DFT results

Calculations on rhombohedral LaMn3Co9B6 [R3m, #160] with r2SCAN yield a magnetic moment of 0.30 μ_B/atom.